Computed values

An interstitial Cl atom in orthorhombic ScSi (space group No. 63) was studied in RPBE (remark: not checked against measurements), where its formation energy relative to that of Cl's most stable site (extreme Sc-rich limit, where a native defect costs no energy) equals 3.31 eV, its formation energy relative to that of Cl's most stable site (extreme Si-rich limit, where a native defect costs no energy) equals 0.82 eV and its formation energy relative to that of Cl's most stable site (chemical potentials midway between their two extremes) equals 1.68 eV.
Within RPBE//rev-vdW-DF2, the reaction CH3CH2C(O)CCHCHCH* → CH3CH2C(O)CCHCHC* + H* on Co(0001) is found to have an activation barrier from the adsorbed reactant of 0.51 eV.
Within ωB97M-V//ωB97X-D3(BJ), gaseous SnMe2(NEt2) (name: (diethylamido)dimethyltin) (remark: not checked against measurements) is found to have an adiabatic electron affinity of 1.71 eV.
W on Sc's site in cubic Sc2O3 (space group Ia-3) (on the 8a site with 6 O neighbours at a mean 2.12 Å) was studied in DD-RSH-CAM, where its zero phonon line (electron capture at charge +3) equals 3.97 eV, its relaxation energy (electron capture at charge +3) equals 1.17 eV, its mean phonon energy (electron capture at charge +3) equals 89 meV, its lower bound on the Huang Rhys factor (electron capture at charge +3) equals 13.1, its classical barrier to nonradiative capture (electron capture at charge +3) equals 1.69 eV and its emission peak if radiative (electron capture at charge +3) equals 2.81 eV.
Within PBEsol on r²SCAN+rVV10 geometries, a free-standing (-101) film of 8 cation layers cut from monoclinic (P21/c) ZrO2 (with 2 H2O taken up on each face per 35 Å² cell) (remark: not checked against measurements) is found to have an energy relative to the bulk monoclinic (P21/c) phase and free H2O at 0 K of 19.3 meV per cation.
Within optB88-vdW//rev-vdW-DF2, Al(CH3CH(CH2)CH3)(acac)* → Al(acac)* + CH3CH(CH2)CH3* on the Al/Ir-terminated IrAl(110) surface (acac: acetylacetonate) (remark: the same calculation in rev-vdW-DF2 missed its lab check) is found to have an activation barrier from the adsorbed reactant of 1.00 eV.
1-hexene adsorbed on SiOCH model surface of methylated a-SiO2 (2.8 Si-CH3/nm², 1.4 OH/nm²) (surface cell area 1.45 nm²) was studied in optB88-vdW//r²SCAN+rVV10 (remark: not checked against measurements; one patch of a glass that a learned potential made; the slab may have a lower form), where its molecular adsorption energy (negative if bound) equals -0.86 eV.
heavily Sn-doped ZnO (P6₃mc) at a doping level of 8.8×10²⁰ cm⁻³ (2.08% of Zn replaced) (periodically repeated neutral dopants, lattice constants fixed at the undoped r2SCAN values, no SOC) was studied in HSE06 on r²SCAN geometries (remark: not checked against measurements), where its calculated mean energy of the impurity band in the gap (above the valence band edge) equals 2.38 eV, its calculated bottom of the impurity band in the gap (above the valence band edge) equals 1.90 eV, its calculated top of the impurity band in the gap (above the valence band edge) equals 2.47 eV, its filling of the impurity band in the gap equals 100 %, its share on Sn of the impurity band in the gap equals 25 % and its share on Sn's neighbors of the impurity band in the gap equals 41 %.
the step in which adsorbed MoO2(CH3)I and adsorbed H react to give adsorbed MoO2I and adsorbed CH4 on Mo(110) was studied in rev-vdW-DF2 (remark: the saddle is only one stage's, and another may be higher; DFT didn't follow the whole path), where its Mo-C distance in the transition state (breaking bond) equals 2.23 Å, its C-H distance in the transition state (forming bond) equals 1.50 Å, its magnitude of the transition state's imaginary frequency (rigid slab) equals 883 cm-1, its net Bader charge on the adsorbate in the transition state equals -2.08 e and its zero-point correction to the forward barrier equals -0.01 eV.
a two-step thermal ALD recipe for Ru on Ru(0001) (Ru(η4-C4H6)(PhEt) → H2) (doses: 10 Pa for 2 s then 100 Pa for 10 s, with 5 s purges, PhEt: ethylbenzene) was studied in a mean-field microkinetic model on optB88-vdW//rev-vdW-DF2 (worse than guessing on published processes) (remark: this model missed its lab check; the precursor already loosens a ligand as it lands; the model has no sink for the precursor's carbon, so any that stays limits growth; self-limited growth, with solid C favoured), where its net Ru growth per cycle (400 °C) equals 1.0 atoms/nm².
Within r²SCAN+rVV10, hexamethyldisiloxane adsorbed on bare Cu(111) (0.67 intact molecules per nm²) is found to have a shortest nonbonded distance from adsorbate H to surface Cu of 2.39 Å.
Within r2SCAN meta-GGA, In-site W with added H close to the a-Al2O3/a-In3GaZn2O8 interface (within non-crystalline In3GaZn2O8, 2.5 Å from interface no. 1) (remark: one site in one model; one charge is only metastable; the glass itself may hold the carrier; includes a wider rearrangement of the stack; its depth differs with its charge; the same calculation in HSE06 missed its lab check) is found to have a transition level above valence band of amorphous In3GaZn2O8 (+4/+2) of 1.95 eV.
Be on C's site in 4H-SiC (space group P63mc) (4H polytype, quasi-cubic (k) C site, charge -2, no free-carrier scattering, 1e20 defects/cm³, averaged over directions) was studied in r²SCAN + T-matrix and Boltzmann transport (remark: this method missed its lab check on dopants that give free carriers; the defect's scattering is probably a little low; the change in the bonds probably reaches beyond the atoms calculated), where its lattice thermal conductivity at 200 K equals 513 W/(m K), its lattice thermal conductivity at 400 K equals 189 W/(m K) and its lattice thermal conductivity at 600 K equals 120 W/(m K).
The reaction N-SiCl3* + N2H4 → N-SiCl2(NHNH2)* + HCl (co-reactant's ligand exchange; following N-H* + SiCl4 → N-SiCl3* + HCl; the grafted Si is bonded to one NH of the surface) on NH2/NH-terminated β-Si3N4(0001) (6.0 NH2 nm⁻², 6.0 NH nm⁻²) (1.50 nm² supercell) was studied in RPBE//r²SCAN+rVV10 (remark: r2SCAN+rVV10 missed its lab check on barriers; other bonds change too), where its reverse barrier (from the adsorbed products) equals 0.85 eV and its overall barrier (largest rise from any state to a later one, desorption included) equals 0.75 eV.
hexagonal RhB (space group No. 194) (single-crystalline, (10-11) top surface, in-plane current with I ⟂ [-12-10], specularity parameter p = 0 at all surfaces) was studied in r²SCAN + a Boltzmann size-effect model (remark: not checked against measurements; its bulk resistivity comes from a calculation that missed its lab check), where its thin-film resistivity at 295 K (5 nm thick) equals 22.9 μΩ cm, its thin-film resistivity at 295 K (10 nm thick) equals 15.3 μΩ cm and its thin-film resistivity at 295 K (20 nm thick) equals 11.0 μΩ cm.
Within HISS + transition-state theory with a kT/h prefactor, an O vacancy near the interface of orthorhombic Hf0.5Zr0.5O2(100) on amorphous SiO2 (1.8 Å into the orthorhombic Hf0.5Zr0.5O2 from interface 2, total charge +1, reaction: H in the O vacancy → the vacancy + H on a nearby anion) (remark: one path at one site in one model; an end point may not be fully relaxed; may include a change elsewhere in the stack; not checked against measurements) is found to have a log10 of the zero-point-corrected reverse rate per second (at 125 °C) of 1.0 and a log10 of the zero-point-corrected reverse rate per second (at 400 °C) of 6.1.
gas-phase NH2⁺ formation via e⁻ + Al(NH2)2 → Al(NH2) + NH2⁺ + 2e⁻ was studied in ωB97M-V//ωB97X-D3(BJ) (remark: not checked against measurements), where its thermochemical threshold energy at 0 K equals 13.57 eV.
An O atom (bonded to 3 In and 1 Zn; 3.98 Å from the defect) at an O vacancy holding two H (charge +2; as one H on metal and a hydroxyl; the missing O was bonded to 2 In and 1 Ga; nearest metals Ga at 1.7 Å, In at 2.0 Å, In at 2.4 Å, Ga at 3.3 Å and Zn at 3.8 Å) in low-density non-crystalline InGaZnO4 (mass density 4.75 g/cm³) was studied in HSE06 on r²SCAN geometries (remark: such values missed their lab check; a learned potential made the glass; the sign means little, as η is near 1), where its quadrupole coupling C_Q of ¹⁷O equals -0.85 MHz.
Within PBEsol on r²SCAN+rVV10 geometries, a slab model of the orthorhombic Pca21 HfO2 (101) surface (free-standing, 8 cation layers) (polar axis c, with 1 × (3 O replaced by 2 N) on each face per 36 Å² cell, faces named by its polarization as cut) (remark: not checked against measurements; the film left that phase as it relaxed, and what it became depends on the search) is found to have an excess energy per surface area (mean of both faces, relative to the crystal and free NH3 and H2O at 0 K) of 3.496 J/m², an energy relative to the bulk monoclinic (P21/c) phase and free NH3 and H2O at 0 K of 1052.7 meV per cation, an energy change from the bare film (per 3 O replaced by 2 N, taking up NH3 and giving off H2O, negative if favorable) of 3.467 eV and a vacuum level at the polarization's positive face minus that at its negative face of 0.01 eV.
A defect pair of Sn on a lattice site and Pt on a lattice site in diamond cubic Si (μ_tot(q = +1) = 1 μB, μ_tot(q = 0) = 0 μB) was studied in HSE06 hybrid DFT (remark: the spin is unsure; from an extrapolated curve; such barriers missed their lab check, and real ones can be far lower), where its classical capture barrier from the configuration-coordinate curves (hole capture at charge 0) equals 0.08 eV.
tetragonal YNi4P2 (space group No. 136) (at the r2SCAN equilibrium geometry) was studied in HSE06 + Boltzmann transport with a constant mean free path (remark: not checked against measurements), where its transverse orbital magnetoresistance Δρ/ρ (averaged over three axes, with field times mean free path at 100 T nm) equals 2.8 %, its transverse orbital magnetoresistance Δρ/ρ (averaged over three axes, with field times mean free path at 1000 T nm) equals 54 %, its longitudinal orbital magnetoresistance Δρ/ρ (averaged over three axes, with field times mean free path at 100 T nm) equals 1.2 % and its longitudinal orbital magnetoresistance Δρ/ρ (averaged over three axes, with field times mean free path at 1000 T nm) equals 18 %.
CF3 on an initially clean TiO2(101) surface, anatase polymorph (0.86 intact molecules per nm²) was studied in r²SCAN+rVV10 (remark: a self-trapped state could be lower; the gap nearly closes, so it's sensitive to the cell and method), where its nonlocal dispersion term of the adsorption energy equals -0.20 eV, its zero-point energy change on adsorption equals 0.08 eV and its highest harmonic wavenumber of the adsorbate equals 1249 cm-1.
F_i diffusion in cubic Mo3Si (space group No. 223) was studied in PBEsol + harmonic transition-state theory on rescaled r²SCAN geometries and vibrations (remark: not checked against measurements; most of the impurity would be trapped at vacancies, so a measured diffusivity would be lower), where its log10 of the diffusivity in m²/s (100 °C) equals -10.2, its log10 of the diffusivity in m²/s (400 °C) equals -8.8, its log10 of the diffusivity in m²/s (800 °C) equals -8.2, its activation energy of diffusion (Arrhenius slope at 400 °C) equals 0.23 eV and its log10 of the diffusion prefactor D0 in m²/s (400 °C) equals -7.1.
Within LAK on r²SCAN geometries, a Zn atom (bonded to 4 O; 2.58 Å from the defect) at interstitial H (charge +1; as a hydroxyl; nearest metals In at 2.3 Å, In at 2.6 Å, Zn at 2.6 Å, In at 2.6 Å and In at 2.8 Å) in amorphous 4:1:1 indium-gallium-zinc oxide (remark: such values missed their lab check; a learned potential made the glass) is found to have a quadrupole coupling C_Q of ⁶⁷Zn of -28.1 MHz.
An In-for-Al substitution in wurtzite AlN (BTE-RTA at 300 K, neutral defect density of 1e20 cm^-3) was studied in PBEsol (partly with r²SCAN force constants) + T-matrix and Boltzmann transport (remark: the same calculation in r2SCAN missed its lab check), where its phonon frequency (below which 50% of the heat is carried) equals 6.4 THz and its phonon mean free path (below which 50% of the heat is carried) equals 58 nm.
the gas-phase dissociation SiH(NiPr2)⁺ → Si(NiPr2)⁺ + H was studied in ωB97M-V//ωB97X-D3(BJ) (remark: not checked against measurements), where its dissociation energy at 0 K equals 1.19 eV.
Within scalar-relativistic r²SCAN, the K–Tl pair (neutral atoms, isolated) (lowest state found, a positive value means Tl is the positive end of the dipole) is found to have a dipole moment (2.2 Å apart) of -7.03 D, a dipole moment (2.4 Å apart) of -7.27 D, a dipole moment (2.6 Å apart) of -7.65 D, a dipole moment (2.8 Å apart) of -4.51 D and a dipole moment (3 Å apart) of -5.16 D.
dissociative electron ionisation of an isolated PtBr3 molecule giving neutral PtBr2, Br⁺ and 2 outgoing electrons was studied in r²SCAN-D4//ωB97X-D3(BJ) (remark: not checked against measurements), where its thermochemical threshold energy at 0 K equals 13.51 eV.
Within PBEsol on HSE06 geometries, the model's 4 Zn atoms bonded to five O in the amorphous InGaZnO4 in a stack of amorphous InGaZnO4 capped with amorphous SiO2 (remark: atoms' shifts narrowly missed their lab check; one small model of the interface) is found to have a mean initial-state Zn 2p binding-energy shift (relative to the mean line inside the amorphous InGaZnO4) of -0.17 eV, a lowest initial-state Zn 2p binding-energy shift (relative to the mean line inside the amorphous InGaZnO4) of -0.29 eV and a highest initial-state Zn 2p binding-energy shift (relative to the mean line inside the amorphous InGaZnO4) of 0.00 eV.
gaseous Mo(PhEt)(CO)⁺ (cation of: carbonyl(ethylbenzene)molybdenum) was studied in ωB97M-V//ωB97X-D3(BJ), where its ground-state spin multiplicity equals 2.
Within HISS, complex of one oxygen vacancy and 2 fluorine atoms near the a-HfO2/a-In2O3 interface (within non-crystalline In2O3, 0.6 Å from interface no. 1) (remark: one site in one model; not checked against measurements) is found to have a binding energy (positive if bound) relative to 2 free F atoms (charge +1 before and after) of 8.21 eV, a binding energy (positive if bound) relative to 2 free F atoms (charge 0 before and after) of 9.61 eV and a binding energy (positive if bound) relative to 2 free F atoms (Fermi level at the CBM of amorphous In2O3) of 9.61 eV.
Within transition-state theory on HSE06-D3(BJ)//r²SCAN+rVV10, the reaction Ru(EtCp)* + H2 → RuH(EtCp)* + H* (with that H on an atom that held the fragment) on amorphous Ta2O5 (4.7 OH per nm²) with Ru(EtCp)2 chemisorbed at a surface O-H site as O-Ru(EtCp)* after loss of one ethylcyclopentadiene molecule (10 Pa gas pressure, 1.27 nm² cell) (remark: not checked against measurements; one patch of a glass that a learned potential made; the adsorbed molecule has a nearly broken bond; the product can fall back, so it assumes a further step that takes 1 s; the slab has a lower form) is found to have a log10 of the net rate per site in s⁻¹, ignoring competing reactions (150 °C) of -14.4, a log10 of the net rate per site in s⁻¹, ignoring competing reactions (250 °C) of -13.7, a log10 of the net rate per site in s⁻¹, ignoring competing reactions (350 °C) of -13.2 and a log10 of the net rate per site in s⁻¹, ignoring competing reactions (450 °C) of -12.9.